1. [Sc(NO3)(OH)(H2O)4]+ (solvent: water), distorted pentagonal bipyramidal, singlet, ligand bound by 2 O; ligand, in any protonation state: nitrate: B3LYP-D4/C-PCM with no outer waters maximum harmonic frequency ω_max 3847 cm^-1
2. aqueous [Zn(C2H2N3)(C2H3N3)(H2O)4]⁺, octahedral, singlet, ligand bound by 2 ring N, protonated at ring N; ligand, in any protonation state: 1,2,4-triazole: B3LYP-D4/C-PCM with no outer waters maximum harmonic frequency ω_max 3830 cm^-1
3. aqueous [Pd(C2H4NO2)2] complex, square planar, singlet, ligand bound by 2 amine N and 2 carboxyl O; ligand, in any protonation state: glycinate: B3LYP-D4/C-PCM with no outer waters maximum harmonic frequency ω_max 3537 cm^-1
4. [VO(H2PO4)(H3PO4)(OH)(H2O)2]+ (solvent: water), distorted octahedral, singlet, ligand bound by 2 phosphoryl O, protonated at phosphoryl O ×5; ligand, in any protonation state: phosphate: B3LYP-D4/C-PCM with no outer waters maximum harmonic frequency ω_max 3800 cm^-1
5. aqueous [Hf(C9H6NO)(OH)3(H2O)] complex, distorted octahedral, singlet, ligand bound by 1 phenolic O and 1 ring N; ligand, in any protonation state: 8-hydroxyquinolinate: B3LYP-D4/C-PCM with no outer waters maximum harmonic frequency ω_max 3858 cm^-1
6. aqueous [Ce(C3H2O4)(OH)(H2O)4]⁺, distorted pentagonal bipyramidal, singlet, ligand bound by 2 carboxyl O; ligand, in any protonation state: malonate: B3LYP-D4/C-PCM with no outer waters maximum harmonic frequency ω_max 3829 cm^-1
7. aqueous [WO2(C2H3O2)(OH)(H2O)2] complex, distorted octahedral, singlet, ligand bound by 1 carboxyl O; ligand, in any protonation state: acetate: B3LYP-D4/C-PCM with no outer waters maximum harmonic frequency ω_max 3815 cm^-1
8. aqueous [Sb(C6H4O7)(H2O)2]⁻, roughly square pyramidal, singlet, ligand bound by 1 alcohol O and 2 carboxyl O; ligand, in any protonation state: citrate: B3LYP-D4/C-PCM with no outer waters maximum harmonic frequency ω_max 3818 cm^-1
9. aqueous [Pt(NH2OH)(OH)(H2O)2]⁺, square planar, singlet, ligand bound by 1 amine N, protonated at O on N; ligand, in any protonation state: hydroxylamine: B3LYP-D4/C-PCM with no outer waters maximum harmonic frequency ω_max 3780 cm^-1
10. aqueous [Bi(C3H4N2)2(H2O)6]³⁺ ion, dodecahedral, singlet, ligand bound by 2 ring N, protonated at ring N ×2; ligand, in any protonation state: imidazole: B3LYP-D4/C-PCM with no outer waters maximum harmonic frequency ω_max 3836 cm^-1
11. aqueous [GeCl2(OH)2]²⁻, seesaw, singlet: B3LYP-D4/C-PCM with no outer waters maximum harmonic frequency ω_max 3746 cm^-1
12. [Hf(H2PO4)2(H2O)6]²⁺(aq), dodecahedral, singlet, ligand bound by 2 phosphoryl O, protonated at phosphoryl O ×4; ligand, in any protonation state: phosphate: B3LYP-D4/C-PCM with no outer waters maximum harmonic frequency ω_max 3816 cm^-1
13. aqueous [CuF4(H2O)2]⁻, octahedral, triplet: B3LYP-D4/C-PCM with no outer waters maximum harmonic frequency ω_max 3798 cm^-1